First-principles data

When AuBe5-type ZrNi5 is calculated with r²SCAN, the electric field gradient (EFG) V_zz at zirconium nuclei is 0.00 ×10²¹ V/m².
When C16H8Cl3Cu2N4S4Se4 (P-1, No. 2) is calculated with r²SCAN+rVV10, the H 1s electron count per atom (filled states) is 0.6, the band center ε_1s − E_F of occupied H states is -7.68 eV, the Se 4p electron count per atom (filled states) is 3.7, the band center ε_4p − E_F of occupied Se states is -4.64 eV, the S 3p electron count per atom (filled states) is 3.7 and the band center ε_3p − E_F of occupied S states is -5.27 eV.
When CrFe (P4/nmm, No. 129) is calculated with r²SCAN, the unscreened Drude plasma energy is 3.15 eV, the lowest unscreened intraband plasma energy over electric-field directions is 0.64 eV, the ħω of the lowest plasmon is 15.71 eV, the solar absorptance of an opaque sample is 43 %, the luminous transmittance T_lum for a 10 nm thin film is 15 % and the hyperbolic window width is 0.15 eV.
We ran r²SCAN on ZrPtGa (P-62c, No. 190) and found that its single-crystal elastic constant C11 is 283 GPa, its single-crystal elastic constant C12 is 116 GPa, its single-crystal elastic constant C13 is 124 GPa, its single-crystal elastic constant C33 is 236 GPa and its single-crystal elastic constant C44 is 90.5 GPa.
We ran r²SCAN+rVV10 on MnPtSb6 (C2/m, No. 12) and found that its minimum manganese–antimony bond distance d_min is 2.65 angstrom and its minimum platinum–antimony bond distance d_min is 2.68 angstrom.
When Y8Ge3TeSe4 (R-3m, No. 166) is calculated with r²SCAN+rVV10, the Im ε_inter at ħω = 3 eV is 7.8 and the Im ε_inter at ħω = 5 eV is 7.9.
We ran HSE06 on FeWO4 (Pbcn) and found that its theoretical smallest direct band-gap energy E_g,dir is 2.03 eV and its theoretical band gap with SOC is 1.84 eV.
When C16H30N2NiO10 (P-1, No. 2) is calculated with r²SCAN+rVV10, the spontaneous magnetization is 0.049 T.
When CeOBr2 (P63/mmc, No. 194) is calculated with r²SCAN+rVV10, the hole eff. mass (ab plane) is 2.0 m0 and the hole effective mass along the c axis is 1.3 m0.
When BaCaIr2N2 (P-4m2) is calculated with HSE06, the theoretical band gap E_g is 0.0 eV.
We ran r²SCAN on Sr5Ge3F (I4/mcm, No. 140) and found that its electric field gradient (EFG) V_zz at fluorine nuclei is 0.68 ×10²¹ V/m² and its asymmetry parameter of the electric field gradient at F is 0.00.
When Gd2Ge2O7 (P41212, No. 92) is calculated with r²SCAN, the m_e* is 0.49 m0.
We ran r²SCAN on CuCrO4 (C2/c, No. 15) and found that its shear elastic modulus is 14.3 GPa, its E is 33.4 GPa, its Poisson's ratio σ is 0.16, its density ρ is 3.43 g/cm^3, its bulk modulus −V(∂P/∂V) is 11.5 GPa and its elastic anisotropy index Aᵁ is 15.
When Cs4CuAgP2 (C2/m, No. 12) is calculated with r²SCAN+rVV10, the m_e* is 0.40 m0.
We ran r²SCAN on Sr3Au4Ge4 (Immm) and found that its mean interband ε″ (800–2500 nm) is 27.
When HfNb8 (C2/m) is calculated with r²SCAN, the single-crystal elastic constant C11 is 223 GPa, the single-crystal elastic constant C12 is 125 GPa, the single-crystal elastic constant C13 is 139 GPa, the single-crystal elastic constant C22 is 240 GPa, the single-crystal elastic constant C23 is 124 GPa and the single-crystal elastic constant C33 is 225 GPa.
We ran r²SCAN on RbYbO2 (R-3m, No. 166) and found that its electron DOS effective mass is 19 m0, its electron effective density of states (Nc) at 300 K is 2.1e+21 per cm³, its gap to the next-higher conduction band in the same spin channel is 2.49 eV, its energy of the opposite-spin conduction band minimum above the CBM is 2.55 eV, its hole effective mass is 2.6 m0 and its valence-band density-of-states effective mass is 3.5 m0.
When LaCoZn2 (Cmcm, No. 63) is calculated with r²SCAN, the single-crystal elastic constant C44 is 42.8 GPa, the single-crystal elastic constant C55 is 70.8 GPa and the single-crystal elastic constant C66 is 38.0 GPa.
When LaRh6Ga12 (R-3m, No. 166) is calculated with r²SCAN, the V/N is 17 Å³ per atom.
We ran r²SCAN+rVV10 shifted to the HSE06 gap on C4H3FN2O2 (P21/c, No. 14) and found that its n_∞ is 1.75, its optical permittivity ε_opt is 3.07, its index of refraction n for 589 nm light is 1.80, its long-wavelength birefringence is 0.521, its Δn(589 nm) is 0.590 and its ν_d is 22.
When RbK2TaTe4 (I-42m) is calculated with r²SCAN+rVV10, the minimum tantalum–tellurium bond distance d_min is 2.63 angstrom, the minimum potassium–tellurium bond distance d_min is 3.45 angstrom and the minimum rubidium–tellurium bond distance d_min is 3.58 angstrom.
We ran r²SCAN+U+rVV10 on CsMoH2Br8 (P-1, No. 2) and found that its average QTAIM charge of Cs is 0.86 e, its average QTAIM charge of Mo is 1.82 e, its average QTAIM charge of H is 0.21 e and its average QTAIM charge of Br is -0.39 e.
When Ti6CoGe2 (P-62m) is calculated with r²SCAN, the net magnetization is 0.0 Bohr magnetons per atom.
We ran r²SCAN on NaPrW2O8 (C2/m) and found that its formation energy per atom is -2.7 eV atom⁻¹.
We ran HSE06 on CuZnNiF6 (P42nm, No. 102) and found that its size of the largest magnetic moment inside any nickel atomic sphere is 1.75 μB and its size of the largest magnetic moment inside any copper atomic sphere is 0.84 μB.
We ran r²SCAN on ZrRu5Ga4 (P4/mmm, No. 123) (remark: metallic, and in good metals electrons carry most of the heat) and found that its K/μ is 2.22, its v_l is 5.80 km/s, its shear wave velocity is 3.08 km/s, its mean sound velocity v_m is 3.44 km/s, its T_D is 422 K and its minimum lattice contribution to the thermal conductivity is 1.1 W/m-K.
When FeRh2Zn (P4/mmm) is calculated with r²SCAN, the reflectance at a wavelength of 450 nm is 62 %, the reflectance at a wavelength of 550 nm is 62 %, the reflectance at a wavelength of 633 nm is 63 % and the reflectance at a wavelength of 650 nm is 63 %.
When C10H6O4N4 (Fmmm, No. 69) is calculated with r²SCAN+rVV10, the electron DOS effective mass is 4.2 m0, the electron effective density of states (Nc) at 300 K is 2.1e+20 per cm³, the energy separation between the two lowest conduction bands is 0.18 eV, the hole effective mass is 2.0 m0, the valence-band density-of-states effective mass is 2.6 m0 and the effective density of states for holes at T = 300 K is 1.1e+20 per cm³.
We ran r²SCAN on Li2Be2S3 (C2/c) and found that its formation energy per atom is -1.3 eV atom⁻¹.
We ran r²SCAN on ordered Hf0.5Zr0.5As (P63mc, No. 186) and found that its N(E_F) is 0.32 per eV per atom.
We ran r²SCAN+rVV10 on Cs2NaTlSb2 (Ibam, No. 72) and found that its avg. Bader vol. (Cs) is 43.0 Å^3, its avg. Bader vol. (Na) is 10.9 Å^3, its avg. Bader vol. (Tl) is 29.4 Å^3 and its avg. Bader vol. (Sb) is 54.0 Å^3.
We ran r²SCAN+rVV10 on Sr3Al2P4 (Pnnm, No. 58) and found that its ΔE(VB1–VB2) is 0.00 eV.